Simulation summary

1. the gas-phase dissociative electron attachment e⁻ + Ta(SH)4 → Ta(SH)3 + SH⁻: ωB97M-V//ωB97X-D3(BJ) (remark: not checked against measurements; a ground state's spin is unsure) E$_{th}$ (thermochemical, 0 K) 1.39 eV